Simulation summary

Crystal  Space group  System  Method  Calculated band gap [eV]
Hf2SnSe6  C2/m  +3.6% shear strain between [010] and [100]  rev-vdW-DF2  0.15